| compound | space group | case | functional | remark | surface energy [J/m2] | experiment |
|---|---|---|---|---|---|---|
| CdHg2STe2 | Cmc21, no. 36 | (100) surface plane, 13.3 Å film | rVV10 | doubtful: it includes the strain energy of another functional's geometry | 0.25 | - |
| ordered Mg0.5Zn0.5SiO3 | C2/c, no. 15 | (001) surface plane, 5.0 Å film | MACE-MPA-0 (machine-learned potential) | - | 1.19 | - |
| ordered Cd0.5Hg0.5S | Pmc21, no. 26 | (010) surface plane, 7.2 Å film | WC | doubtful: it includes the strain energy of another functional's geometry | 0.22 | - |
| CrRu2 | C2/m, no. 12 | (100) surface plane, 13.9 Å film | PBEsol | - | 3.09 | - |
| BaCaAu2 | P4/mmm | (110) surface, 5.3 Å film | MACE-MPA-0 (machine-learned potential) | - | 0.38 | - |
| silver monochloride | P42/mnm, no. 136 | (100) surface plane, 10.6 Å film | HSE12 | doubtful: it includes the strain energy of another functional's geometry | 0.13 | - |
| AsCaPt | Pmc21, no. 26 | (110) surface plane, 11.7 Å film | vdW-DF2 | doubtful: it includes the strain energy of another functional's geometry | 1.04 | - |
| Cd2OS | Cm, no. 8 | (010) surface plane, 3.9 Å film | HSE06 | - | 0.37 | - |
| BiCsMg | P4/nmm, no. 129 | (100) surface plane, 10.0 Å film | PBEsol | - | 0.36 | - |
| ordered GaP0.2As0.6Sb0.2 | R3m, no. 160 | (11-20) surface plane, 8.1 Å film | r2SCAN | - | 0.63 | - |
| Ag2GeSSe2 | Cmc21, no. 36 | (100) surface plane, 18.2 Å film | LDA | doubtful: it includes the strain energy of another functional's geometry | 0.20 | - |
| LiFeAl2O6 | C2/m | (010) surface, 4.2 Å film | HISS | not the ground state; doubtful: it includes the strain energy of another functional's geometry | 1.67 | - |
| Cu4P2Y | P42/mnm, no. 136 | (001) surface plane, 5.6 Å film | PET-OMat-S (machine-learned potential) | - | 1.23 | - |
| CoCuGe2Hf2 | P3m1, no. 156 | (11-20) surface plane, 8.1 Å film | AM05 | doubtful: it includes the strain energy of another functional's geometry | 2.20 | - |
| scheelite-type BiF4Li | - | (001) surface plane, 8.4 Å film | HSE06 | - | 0.50 | - |
| Ni2Ti3 | P4/mmm, no. 123 | (110) surface plane, 8.4 Å film | PBEsol | - | 1.85 | - |
| NiAu4Cu5 | P4/mmm | (110) surface, 4.1 Å film | r2SCAN | - | 1.42 | - |
| CoInNiSb | P21, no. 4 | (100) surface plane, 9.7 Å film | HSE06 | doubtful: it includes the strain energy of another functional's geometry | 0.79 | - |
| anticotunnite dilithium sulfide | - | (010) surface plane, 5.6 Å film | r2SCAN | - | 0.62 | - |
| Al | Fm-3m | (001) surface, 12.0 Å film | LDA | - | 1.08 | Al (Fm-3m): mean surface energy 1.14 J/m² (at 23-32% of melting temperature, possibly oxidized surface, void annealing) |
| In4NiSr | Cmcm, no. 63 | (110) surface plane, 4.3 Å film | SOGGA | doubtful: it includes the strain energy of another functional's geometry | 0.96 | - |
| Ti8Zn | I4/mmm | (001) surface, 7.8 Å film | PET-OMat-S (machine-learned potential) | - | 1.52 | - |
| As4B5Sb | R3m, no. 160 | (11-20) surface plane, 3.4 Å film | PBEsol | - | 1.13 | - |
| Co5Rh4 | I4/mmm, no. 139 | (100) surface plane, 7.7 Å film | PBEsol | - | 2.68 | - |